DFT results

crystal; symmetry; functional; remark; result
rhombohedral BiMg₂SbO₆; R3, #146; HSE; -; "calculated least direct gap 3.77 eV; calculated band gap with spin-orbit coupling 3.36 eV; calculated least direct gap with spin-orbit coupling 3.50 eV"
hexagonal Hf₃Rh₂Ga₃; P6̄2m, #189; r²SCAN; -; "unscreened plasma energy of free electrons 4.22 eV; least unscreened plasma energy over polarisations 3.21 eV; lowest plasmon 16.72 eV; plasmonic quality −ε1/ε2 at 633 nm 0.00; sunlight absorbed by an opaque piece 40 %; daylight through a 10 nm film 21 %"
triclinic BaPuO₄(OH)·H₂O; P1̄, #2; r2SCAN+U; -; "mean Bader basin volume (Ba) 24.2 Å³; mean Bader basin volume (Pu) 13.6 Å³; mean Bader basin volume (O) 16.2 Å³; mean Bader basin volume (H) 2.1 Å³"
Cs2NaIrH6; P-3m1; r²SCAN; -; "electron density of states mass 0.47 m_e; effective density of conduction states at 300 K 8.1e+18 per cm³; distance to the next conduction band 1.43 eV; hole mass 18 m_e; hole density of states mass 26 m_e; effective density of valence states at 300 K 3.3e+21 per cm³"
K2PdAt4; P4/mmm; r2SCAN+rVV10; -; mean electron mass 0.46 m_e
Mo(PO4)F; C2/m; r2SCAN+U; -; mean electron mass 3.00 m_e
monoclinic Rb₂InNpBr₆; P2₁/c, #14; r2SCAN+rVV10; -; "sizes of spin moments (with spin-orbit coupling, Np) 3.62 μB; net spin moment (with spin-orbit coupling) 3.88 μB per formula unit"
Pd8AuBi2; C2/m; r²SCAN; -; volume 17 Å³/atom
tetragonal Y₂ZrInN; P4/mmm, #123; r²SCAN; -; "quadrupole coupling size (N) 0.849 MHz; highest NQR line (N) 0.637 MHz"
hexagonal La₃AuSiSe₇; P6₃, #173; r2SCAN+rVV10; -; "mean Bader charge (La) 1.86 e; mean Bader charge (Au) -0.15 e; mean Bader charge (Si) 2.24 e; mean Bader charge (Se) -1.09 e"
CaGd4ON4; I4/m; r²SCAN; -; "effective density of valence states at 300 K 8.4e+18 per cm³; distance to the next valence band of its spin 0.12 eV; distance to the valence top of the other spin 0.83 eV"
TlCeSiS4; P-1; r2SCAN+rVV10 shifted to the HSE06 gap; -; "refractive index at long wavelengths 2.19; electronic permittivity 4.81; refractive index at 589 nm 2.25; birefringence at long wavelengths 0.036; birefringence at 589 nm 0.037; Abbe number 29"
Sb(SeO3)F; P21/m; r2SCAN+rVV10; -; "gap slope with pressure -70.1 meV/GPa; calculated gap slope with log volume 1.55 eV; calculated least direct gap slope with log volume 0.27 eV; hydrostatic bulk modulus 22.1 GPa"
monoclinic Tl₂Cu₂TeO₆; C2/m, #12; HSE; -; calculated band gap 2.2 eV
monoclinic PbSn(AsO₄)₂; C2/m, #12; r2SCAN shifted to the HSE06 gap; -; "refractive index at long wavelengths 1.85; electronic permittivity 3.43; refractive index at 589 nm 1.89; birefringence at long wavelengths 0.084; birefringence at 589 nm 0.089; Abbe number 36"
Mg14ZnCoO16; Pmmm; r²SCAN; -; mean spins with what they induce (Co) 2.94 μB
orthorhombic Mg₂AgAl; Cmcm, #63; r²SCAN; -; "nearest neighbours (Al–Al) 2.60 Å; nearest neighbours (Ag–Al) 2.63 Å; nearest neighbours (Mg–Ag) 2.76 Å"
monoclinic C₁₄H₁₈BrNOS; P2₁, #4; r2SCAN+rVV10; -; elastic constant (C46) 1.3 GPa
triclinic Fr₄FeGa₃S₈; P1, #1; r2SCAN+rVV10; -; band centre from the valence band top (filled shells, S 3p) -1.79 eV
hexagonal LaZnGa; P6₃/mmc, #194; r²SCAN; metallic, and in good metals electrons carry most of the heat; "bulk over shear modulus 1.42; longitudinal sound speed 4.44 km/s; transverse sound speed 2.67 km/s; mean sound speed 2.96 km/s; Debye temperature 308 K; minimum lattice thermal conductivity 0.66 W/(m K)"
Ti12TaSn3; Pmmm; r²SCAN; -; "electrons per atom (filled shells, Ti 3d) 2.9; band centre from the Fermi level (filled shells, Ti 3d) -1.20 eV; electrons per atom (filled shells, Ta 5d) 4.2; band centre from the Fermi level (filled shells, Ta 5d) -1.41 eV; electrons per atom (filled shells, Sn 5s) 1.4; band centre from the Fermi level (filled shells, Sn 5s) -8.27 eV"
hexagonal Ba₅Au₃; P6₃/mcm, #193; r²SCAN; -; states at the Fermi level 0.78 per eV per atom
Y6Bi5Sb; C2/m; r2SCAN+rVV10; -; "interband ε2 (3 eV) 13; interband ε2 (5 eV) 8.3"
monoclinic Sr₄Ca₃Zn₂; C2/m, #12; r²SCAN; -; net moment 0.1 μB/atom
ZnScCrS4; Imma; r²SCAN; -; distance to the next valence band of its spin 0.01 eV
monoclinic Na₅Zr₂F₁₃; C2/m, #12; r²SCAN; -; "mean Bader charge (Na) 0.91 e; mean Bader charge (Zr) 2.87 e; mean Bader charge (F) -0.79 e"
trigonal Au₇Zn₂Al; P3m1, #156; r²SCAN; -; "mean Bader charge (Au) -0.47 e; mean Bader charge (Zn) 0.66 e; mean Bader charge (Al) 2.00 e"
trigonal CaPbVCl₆; P3̄1c, #163; HSE; -; "calculated least direct gap 3.62 eV; calculated band gap with spin-orbit coupling 2.86 eV"
tetragonal Mg₄ZrAg; P4/mmm, #123; r²SCAN; -; "reflectance (450 nm) 67 %; reflectance (550 nm) 61 %; reflectance (633 nm) 62 %; reflectance (650 nm) 61 %"
monoclinic C₁₁H₁₆Cl₃N₃OV; P2₁, #4; r2SCAN+rVV10; -; "quadrupole coupling size (O) 2.25 MHz; highest NQR line (O) 0.664 MHz"
rhombohedral Cd₃InCr₈S₁₆; R3m, #160; r²SCAN; -; "mean Bader basin volume (Cd) 20.1 Å³; mean Bader basin volume (In) 19.7 Å³; mean Bader basin volume (Cr) 10.0 Å³; mean Bader basin volume (S) 24.2 Å³"
orthorhombic TiRhGa₂; Cmcm, #63; r²SCAN; -; "plasma frequency 3.87 eV; rms Fermi velocity 4.27 ×10⁵ m/s; resistivity times mean free path 15.6 ×10⁻¹⁶ Ω m²; lowest plasma frequency 2.88 eV; highest plasma frequency 4.62 eV; resistivity times mean free path along best axis 10.8 ×10⁻¹⁶ Ω m²"